DFT results

cubic Laves phase Al2Sc, r²SCAN geometry
functional: GGA-PBEsol
ballistic-limit conductance per cross-sectional area, current crossing the (001) plane: 0.526 ×10¹⁵ S/m²
ballistic-limit conductance per cross-sectional area, current crossing the (110) plane: 0.542 ×10¹⁵ S/m²
ballistic-limit conductance per cross-sectional area, current crossing the (111) plane: 0.543 ×10¹⁵ S/m²

YRh3Si2 in P6/mmm, r²SCAN geometry
functional: LAK
ballistic-limit conductance per cross-sectional area, current crossing the (0001) plane: 0.719 ×10¹⁵ S/m²
ballistic-limit conductance per cross-sectional area, current crossing the (10-10) plane: 0.251 ×10¹⁵ S/m²
ballistic-limit conductance per cross-sectional area, current crossing the (11-20) plane: 0.255 ×10¹⁵ S/m²
ballistic-limit conductance per cross-sectional area, current crossing the (10-11) plane: 0.598 ×10¹⁵ S/m²

Ba2Bi3 in Immm, r2SCAN-optimized geometry with lattice parameters a < b < c
functional: r2SCAN with spin–orbit coupling
remark: without dispersion, so weakly bound layers or chains may lie too far apart
ballistic-limit conductance per cross-sectional area, current crossing the (111) plane: 0.254 ×10¹⁵ S/m²

L21 Pd2HfAl
functional: LAK
remark: not checked against measurements; the lattice has imaginary phonons at 295 K in one or more functionals
ballistic-limit conductance per cross-sectional area, current crossing the (001) plane: 0.560 ×10¹⁵ S/m²
ballistic-limit conductance per cross-sectional area, current crossing the (110) plane: 0.635 ×10¹⁵ S/m²
ballistic-limit conductance per cross-sectional area, current crossing the (111) plane: 0.681 ×10¹⁵ S/m²
⟨G/A⟩ in the ballistic limit, averaged over all plane normals: 0.633 ×10¹⁵ S/m²

cobalt diarsenide (CoAs2) in Pnnm, crystal structure from r2SCAN, cell edges c, a, b in order of increasing length
functional: HSE
ballistic-limit conductance per cross-sectional area, current crossing the (001) plane: 0.522 ×10¹⁵ S/m²
ballistic-limit conductance per cross-sectional area, current crossing the (100) plane: 0.192 ×10¹⁵ S/m²
ballistic-limit conductance per cross-sectional area, current crossing the (010) plane: 0.172 ×10¹⁵ S/m²
ballistic-limit conductance per cross-sectional area, current crossing the (110) plane: 0.179 ×10¹⁵ S/m²
ballistic-limit conductance per cross-sectional area, current crossing the (101) plane: 0.449 ×10¹⁵ S/m²
ballistic-limit conductance per cross-sectional area, current crossing the (011) plane: 0.461 ×10¹⁵ S/m²

Pd5SnSi in P4/mmm, r²SCAN geometry
functional: HSE
ballistic-limit conductance per cross-sectional area, current crossing the (001) plane: 0.273 ×10¹⁵ S/m²
ballistic-limit conductance per cross-sectional area, current crossing the (100) plane: 0.256 ×10¹⁵ S/m²
ballistic-limit conductance per cross-sectional area, current crossing the (110) plane: 0.268 ×10¹⁵ S/m²
ballistic-limit conductance per cross-sectional area, current crossing the (101) plane: 0.259 ×10¹⁵ S/m²
ballistic-limit conductance per cross-sectional area, current crossing the (111) plane: 0.261 ×10¹⁵ S/m²

HfNiGa in P-62m, r²SCAN geometry
functional: HSE
ballistic-limit conductance per cross-sectional area, current crossing the (0001) plane: 0.578 ×10¹⁵ S/m²
ballistic-limit conductance per cross-sectional area, current crossing the (10-10) plane: 0.0647 ×10¹⁵ S/m²
ballistic-limit conductance per cross-sectional area, current crossing the (11-20) plane: 0.0642 ×10¹⁵ S/m²
ballistic-limit conductance per cross-sectional area, current crossing the (10-11) plane: 0.501 ×10¹⁵ S/m²

ε-AuSn2, r2SCAN-optimized geometry with lattice parameters a < b < c
functional: HSE
ballistic-limit conductance per cross-sectional area, current crossing the (001) plane: 0.230 ×10¹⁵ S/m²
ballistic-limit conductance per cross-sectional area, current crossing the (100) plane: 0.300 ×10¹⁵ S/m²
ballistic-limit conductance per cross-sectional area, current crossing the (010) plane: 0.298 ×10¹⁵ S/m²
ballistic-limit conductance per cross-sectional area, current crossing the (110) plane: 0.301 ×10¹⁵ S/m²
ballistic-limit conductance per cross-sectional area, current crossing the (101) plane: 0.291 ×10¹⁵ S/m²
ballistic-limit conductance per cross-sectional area, current crossing the (011) plane: 0.283 ×10¹⁵ S/m²

Ta3B2 in P4/mbm, r²SCAN geometry
functional: r2SCAN with spin–orbit coupling
ballistic-limit conductance per cross-sectional area, current crossing the (001) plane: 0.609 ×10¹⁵ S/m²
ballistic-limit conductance per cross-sectional area, current crossing the (100) plane: 0.436 ×10¹⁵ S/m²
ballistic-limit conductance per cross-sectional area, current crossing the (110) plane: 0.428 ×10¹⁵ S/m²
ballistic-limit conductance per cross-sectional area, current crossing the (101) plane: 0.557 ×10¹⁵ S/m²
ballistic-limit conductance per cross-sectional area, current crossing the (111) plane: 0.527 ×10¹⁵ S/m²

YRh2Si2 in I4/mmm
functional: RPBE
remark: not checked against measurements
ballistic-limit conductance per cross-sectional area, current crossing the (001) plane: 0.582 ×10¹⁵ S/m²
ballistic-limit conductance per cross-sectional area, current crossing the (100) plane: 0.431 ×10¹⁵ S/m²
ballistic-limit conductance per cross-sectional area, current crossing the (110) plane: 0.420 ×10¹⁵ S/m²
ballistic-limit conductance per cross-sectional area, current crossing the (101) plane: 0.453 ×10¹⁵ S/m²
ballistic-limit conductance per cross-sectional area, current crossing the (111) plane: 0.442 ×10¹⁵ S/m²
⟨G/A⟩ in the ballistic limit, averaged over all plane normals: 0.485 ×10¹⁵ S/m²

LaCuAl3 in I4mm, r2SCAN structure
functional: GGA-PBEsol
ballistic-limit conductance per cross-sectional area, current crossing the (001) plane: 0.323 ×10¹⁵ S/m²
ballistic-limit conductance per cross-sectional area, current crossing the (100) plane: 0.398 ×10¹⁵ S/m²
ballistic-limit conductance per cross-sectional area, current crossing the (110) plane: 0.370 ×10¹⁵ S/m²
ballistic-limit conductance per cross-sectional area, current crossing the (101) plane: 0.396 ×10¹⁵ S/m²
ballistic-limit conductance per cross-sectional area, current crossing the (111) plane: 0.371 ×10¹⁵ S/m²

CsCl-type CaCd, r²SCAN geometry
functional: HSE
ballistic-limit conductance per cross-sectional area, current crossing the (001) plane: 0.625 ×10¹⁵ S/m²
ballistic-limit conductance per cross-sectional area, current crossing the (110) plane: 0.738 ×10¹⁵ S/m²
ballistic-limit conductance per cross-sectional area, current crossing the (111) plane: 0.795 ×10¹⁵ S/m²

RbCu4Se3 in P4/mmm, r²SCAN geometry
functional: r²SCAN
ballistic-limit conductance per cross-sectional area, current crossing the (001) plane: 0.0841 ×10¹⁵ S/m²
ballistic-limit conductance per cross-sectional area, current crossing the (100) plane: 0.277 ×10¹⁵ S/m²
ballistic-limit conductance per cross-sectional area, current crossing the (110) plane: 0.261 ×10¹⁵ S/m²
ballistic-limit conductance per cross-sectional area, current crossing the (101) plane: 0.264 ×10¹⁵ S/m²
ballistic-limit conductance per cross-sectional area, current crossing the (111) plane: 0.255 ×10¹⁵ S/m²

YRhGe in Pnma, r2SCAN cell and atomic positions, with c > a > b
functional: r²SCAN
ballistic-limit conductance per cross-sectional area, current crossing the (001) plane: 0.274 ×10¹⁵ S/m²
ballistic-limit conductance per cross-sectional area, current crossing the (100) plane: 0.278 ×10¹⁵ S/m²
ballistic-limit conductance per cross-sectional area, current crossing the (010) plane: 0.384 ×10¹⁵ S/m²
ballistic-limit conductance per cross-sectional area, current crossing the (110) plane: 0.362 ×10¹⁵ S/m²
ballistic-limit conductance per cross-sectional area, current crossing the (101) plane: 0.294 ×10¹⁵ S/m²
ballistic-limit conductance per cross-sectional area, current crossing the (011) plane: 0.383 ×10¹⁵ S/m²

α-hafnium diantimonide, crystal structure from r2SCAN, cell edges c, a, b in order of increasing length
functional: r2SCAN with spin–orbit coupling
ballistic-limit conductance per cross-sectional area, current crossing the (111) plane: 0.0880 ×10¹⁵ S/m²

CoGa3 in P42/mnm, r²SCAN geometry
functional: GGA-PBEsol
ballistic-limit conductance per cross-sectional area, current crossing the (001) plane: 0.238 ×10¹⁵ S/m²
ballistic-limit conductance per cross-sectional area, current crossing the (100) plane: 0.215 ×10¹⁵ S/m²
ballistic-limit conductance per cross-sectional area, current crossing the (110) plane: 0.201 ×10¹⁵ S/m²
ballistic-limit conductance per cross-sectional area, current crossing the (101) plane: 0.214 ×10¹⁵ S/m²
ballistic-limit conductance per cross-sectional area, current crossing the (111) plane: 0.216 ×10¹⁵ S/m²

Sc2Ir in Fd-3m, r²SCAN geometry
functional: GGA-PBEsol
ballistic-limit conductance per cross-sectional area, current crossing the (001) plane: 0.246 ×10¹⁵ S/m²
ballistic-limit conductance per cross-sectional area, current crossing the (110) plane: 0.250 ×10¹⁵ S/m²
ballistic-limit conductance per cross-sectional area, current crossing the (111) plane: 0.248 ×10¹⁵ S/m²

buckhornite (Pb2BiAuTe2S3), r2SCAN-relaxed structure, a < c < b
functional: r2SCAN with spin–orbit coupling
remark: without dispersion, so weakly bound layers or chains may lie too far apart
ballistic-limit conductance per cross-sectional area, current crossing the (111) plane: 0.103 ×10¹⁵ S/m²

LaNiAsO in P4/nmm, r2SCAN structure
functional: HSE
ballistic-limit conductance per cross-sectional area, current crossing the (001) plane: 0.0385 ×10¹⁵ S/m²
ballistic-limit conductance per cross-sectional area, current crossing the (100) plane: 0.546 ×10¹⁵ S/m²
ballistic-limit conductance per cross-sectional area, current crossing the (110) plane: 0.502 ×10¹⁵ S/m²
ballistic-limit conductance per cross-sectional area, current crossing the (101) plane: 0.489 ×10¹⁵ S/m²
ballistic-limit conductance per cross-sectional area, current crossing the (111) plane: 0.474 ×10¹⁵ S/m²

lutetium tritelluride (LuTe3) in Cmcm, r2SCAN-relaxed structure, a < c < b
functional: LAK
remark: without dispersion, so weakly bound layers or chains may lie too far apart
ballistic-limit conductance per cross-sectional area, current crossing the (001) plane: 0.493 ×10¹⁵ S/m²
ballistic-limit conductance per cross-sectional area, current crossing the (100) plane: 0.492 ×10¹⁵ S/m²
ballistic-limit conductance per cross-sectional area, current crossing the (010) plane: 0.0221 ×10¹⁵ S/m²
ballistic-limit conductance per cross-sectional area, current crossing the (110) plane: 0.486 ×10¹⁵ S/m²
ballistic-limit conductance per cross-sectional area, current crossing the (101) plane: 0.412 ×10¹⁵ S/m²
ballistic-limit conductance per cross-sectional area, current crossing the (011) plane: 0.486 ×10¹⁵ S/m²

Ta5Ge3B in P63/mcm, r2SCAN structure
functional: HSE
ballistic-limit conductance per cross-sectional area, current crossing the (0001) plane: 0.544 ×10¹⁵ S/m²
ballistic-limit conductance per cross-sectional area, current crossing the (10-10) plane: 0.407 ×10¹⁵ S/m²
ballistic-limit conductance per cross-sectional area, current crossing the (11-20) plane: 0.414 ×10¹⁵ S/m²
ballistic-limit conductance per cross-sectional area, current crossing the (10-11) plane: 0.488 ×10¹⁵ S/m²

SrNi2Ge in P63/mmc, r²SCAN geometry
functional: HSE
ballistic-limit conductance per cross-sectional area, current crossing the (0001) plane: 0.211 ×10¹⁵ S/m²
ballistic-limit conductance per cross-sectional area, current crossing the (10-10) plane: 0.871 ×10¹⁵ S/m²
ballistic-limit conductance per cross-sectional area, current crossing the (11-20) plane: 0.860 ×10¹⁵ S/m²
ballistic-limit conductance per cross-sectional area, current crossing the (10-11) plane: 0.828 ×10¹⁵ S/m²

LuZn2 in Imma, r2SCAN-optimized geometry with lattice parameters a < b < c
functional: HSE
ballistic-limit conductance per cross-sectional area, current crossing the (001) plane: 0.428 ×10¹⁵ S/m²
ballistic-limit conductance per cross-sectional area, current crossing the (100) plane: 0.574 ×10¹⁵ S/m²
ballistic-limit conductance per cross-sectional area, current crossing the (010) plane: 0.527 ×10¹⁵ S/m²
ballistic-limit conductance per cross-sectional area, current crossing the (110) plane: 0.576 ×10¹⁵ S/m²
ballistic-limit conductance per cross-sectional area, current crossing the (101) plane: 0.556 ×10¹⁵ S/m²
ballistic-limit conductance per cross-sectional area, current crossing the (011) plane: 0.506 ×10¹⁵ S/m²

L12 TiIr3 in Pm-3m
functional: r²SCAN
remark: not checked against measurements
ballistic-limit conductance per cross-sectional area, current crossing the (001) plane: 0.957 ×10¹⁵ S/m²
ballistic-limit conductance per cross-sectional area, current crossing the (110) plane: 0.913 ×10¹⁵ S/m²
ballistic-limit conductance per cross-sectional area, current crossing the (111) plane: 0.929 ×10¹⁵ S/m²
⟨G/A⟩ in the ballistic limit, averaged over all plane normals: 0.933 ×10¹⁵ S/m²